DFT results

Crystal, System, Theory, Remark, ¹⁷O C_Q [MHz]
am-InGaZnO₄, "O atom (bonded to 1 In, 1 Ga and 1 Zn; 3.18 Å from the defect) at an O vacancy holding one H (charge +1; as H on metal; the missing O was bonded to 2 Ga and 1 Zn; nearest metals Ga at 1.9 Å, Zn at 2.4 Å, Ga at 2.9 Å, Ga at 3.0 Å and In at 3.5 Å)", HSE06 on r²SCAN geometries, such values missed their lab check; a learned potential made the glass, 6.41